With PBEsol+D3, we obtain for InAlB2P4 in Pmm2 (remark: doubtful: it includes the strain energy of another functional's geometry) a formation energy of -0.12 eV per atom.